Compound; Symmetry; Functional; E_mix (ref. Y₃Ag₂Al and Gd₃Ag₂Al, both P4/mmm) [meV per atom]; VRH Poisson's ratio; Longitudinal sound velocity v_l (polycrystalline) [km/s]; Shear sound speed (polycrystalline) [km/s]; Debye temperature (elastic) [K]
Ag₄Al₂Gd₅Y; I4/mmm; PBEsol; -0.147; 0.321; 3.571; 1.835; 214.2